DFT results

Experimentally, BiRhTe (pyrite type) has a density of 10.61 g/cm³ (298 K, X-ray density). At the PBE level, BiRhTe (space group P213) shows a mass per unit volume of 10.13 g/cm^3, an energy above the lowest-energy combination of other phases of -57 meV/atom and a cohesive energy (E_coh) of 3.91 eV per atom.